Calculated properties

At the WC level, LiAlS2 (lithium aluminum disulfide) (P3m1) (+1.5% biaxial strain in the (0001) plane) shows a volume of 20.0 Å^3/atom.